First-principles data

Within GW (G0W0@r2SCAN), InGa3Se4 in R3m, no. 160 (start: r²SCAN) is found to have a calculated band gap of 1.9 eV.

Within r2SCAN, averaged at 300 K, Li10Hf2MoN8 in P21/m is found to have a mean hole effective mass mh* of 0.69 m_e.

Within r2SCAN, Zr2N in P42/mnm is found to have a mean atomic volume of 16 A^3/atom.

Ti3C2O in P63/mmc was studied in isotropic Eliashberg theory in PBEsol, where its superconducting critical temperature Tc from the isotropic Eliashberg equations equals 0.0 K.

Experiment gives SnSe (Pnma) a density of 6.179 g/cm³ (273 K). Within rev-vdW-DF2, orthorhombic tin selenide in Pnma, no. 62 is found to have a density of 6.02 g/cm3 and a decomposition energy ΔEd (compound minus competing phases) of -93 meV per atom.

Y2SiCl2 in R-3m, no. 166 (temperature: 600, bands: hse06, doping: 20) was studied in Boltzmann transport at a constant relaxation time (r2SCAN's bands fitted to HSE06's, with spin-orbit coupling), where its Seebeck coefficient at 600 K and a hole concentration of 10²⁰ cm⁻³ in the constant relaxation time approximation equals 257 μV K⁻¹, its p-type conductivity mass at 600 K and a doping level of 10²⁰ cm⁻³ equals 1.06 m_e, its p-type Fermi surface complexity factor Nv*K* at 10²⁰ cm⁻³ and 600 K equals 2.3, its p-type PF_max (600 K, τ = 10 fs) equals 25.2 μW/(cm K²), its peak thermoelectric power factor (PF) for holes along the most favourable axis at 600 K with a constant relaxation time of 10 fs equals 37.9 μW/(cm K²) and its peak σS² along the most favourable axis relative to σS² along the least favourable axis at equal p-type doping (600 K) equals 495.0.

Within r2SCAN, ScTaS4 in I-4 is found to have a calculated band gap of 2.3 eV.

Within r2SCAN+D4, titanium pyroarsenate (TiAs2O7) in C2, no. 5 is found to have a heat of formation of -1.9 eV atom⁻¹.

Within r2SCAN, Cd(IO3)2 in P212121 is found to have an optical dielectric constant of 4.00.

InSn7 in P-43m, no. 215 was studied in r2SCAN, where its mean atomic volume equals 35 A^3/atom.

Li2MgGeS4 in P-42m, no. 111 was studied in HSE06, where its calculated min. direct gap equals 4.45 eV.

LiMg2TcN4 in Pmn2_1, no. 31 was studied in HSE06, where its calculated band gap equals 3.2 eV.

potassium hexachloropalladate(IV) (K2PdCl6) in Fm-3m, no. 225 was studied in a calculation of effective masses (r2SCAN on HSE06's structure, without spin-orbit coupling), where its larger m*_DOS of the two carrier types (r2SCAN) equals 8.21 m_e.

RbGeI3 in Cc was studied in r2SCAN+rVV10 (remark: without LO-TO splitting), where its highest optical phonon frequency at Γ equals 168 cm⁻¹.

Within r2SCAN+U, manganese tetrafluoride (MnF4) in P4_332, no. 212 is found to have a bulk elastic modulus of 18 GPa.

protactinium dioxide (PaO2) in Fm-3m, no. 225 was studied in PBEsol, where its resistivity ρ at 300 K equals 37 μΩ cm.